Computed values

* tetragonal ZnAg2Ca3 (P4/mmm), (101) slab, film 6.9 angstroms in thickness: r2SCAN+SOC vacuum work function 3.1 eV
* Nb4C5 (I4/m): PET-OMat-S (machine-learned potential) modulus of rigidity (Hill average) 147.5 GPa, Young's modulus (Voigt–Reuss–Hill average) 365.8 GPa, elastic stiffness constant C11 443.2 GPa, elastic stiffness constant C12 99.59 GPa, elastic stiffness constant C13 121.4 GPa, elastic stiffness constant C33 554.3 GPa
* monoclinic SnZrHf2S8 (C2/m): optB86b-vdW calculated minimum vertical band gap 0.954 eV
* orthorhombic ZnCaBaAs2 (Cmc21), (110) slab, film 16.7 angstroms in thickness: GGA-PBEsol electron affinity 2.1 eV
* hexagonal ZnTi6As2 (P-62m), (10-10) slab, film 11.9 angstroms in thickness: HSE vacuum work function 3.7 eV
* HZn2BO4 (P21), Si substituting for B, 25% Si: r²SCAN net spin magnetization integrated over the cell 1 Bohr magnetons, largest local spin magnetic moment μ_spin 0.112 Bohr magnetons
* hexagonal AlZr4C2Sb (P-6m2), point defect V_C^{0}, 32-atom simulation cell: r²SCAN average outward displacement of the defect's nearest neighbors 0.073 Å, max. displacement of host atoms 0.116 Å
* tetragonal Sr2Ba2S3O (I4/mmm): HSE volume 28 A^3/atom